First-principles data

According to DFT (r2SCAN), CaHf2N3 (Immm, orthorhombic) has an absolute value of eQV_zz/h at the hafnium nucleus of 1427 MHz and a highest-frequency Hf NQR line of 301 MHz.

At the DFT (r2SCAN) level, CaZr4Zn5 (P4/mmm, tetragonal) shows an interband part of Im ε(ω) at a photon energy of 0.5 eV of 53, an interband part of Im ε(ω) at a photon energy of 0.75 eV of 38, an interband part of Im ε(ω) at a photon energy of 1 eV of 32, an interband part of Im ε(ω) at a photon energy of 1.25 eV of 23, an interband part of Im ε(ω) at a photon energy of 1.5 eV of 24 and an interband part of Im ε(ω) at a photon energy of 2 eV of 23.

According to DFT (r2SCAN), Sr2Ga2Al3 (C2/m, monoclinic) has an interband part of Im ε(ω) at a photon energy of 0.5 eV of 30, an interband part of Im ε(ω) at a photon energy of 0.75 eV of 21, an interband part of Im ε(ω) at a photon energy of 1 eV of 20, an interband part of Im ε(ω) at a photon energy of 1.25 eV of 19, an interband part of Im ε(ω) at a photon energy of 1.5 eV of 22 and an interband part of Im ε(ω) at a photon energy of 2 eV of 22.

At the DFT (r2SCAN) level, WIr2 (Cmcm, orthorhombic) shows a density of states at the Fermi level with spin-orbit coupling of 0.62 per eV per atom and a spin-orbit-corrected cohesive energy E_coh of 7.05 eV atom⁻¹.

According to DFT (r2SCAN), Ca10(O2)(PO4)6 (P-3, trigonal) has a V/N of 12.3 A^3/atom.

According to r2SCAN+rVV10 shifted to the HSE06 gap, TlRhCl6 (C2, monoclinic) has a refractive index n for 589 nm light polarised normal to (001) of 2.14, a refractive index for 589 nm light polarised parallel to the b-axis of 2.36 and a RI at 589 nm (along a) of 2.37.

According to DFT (r2SCAN), TbPdSn (Pnma, orthorhombic) has a n(Sn 5p) per atom summed over filled states of 3.0 and a DOS-weighted average of E − EF over occupied Sn 5p states of -2.58 eV.

At the DFT (r2SCAN) level, LaMgCu17 (R3m, rhombohedral) shows a ρλ along the worst axis of 17.0 ×10⁻¹⁶ Ω m².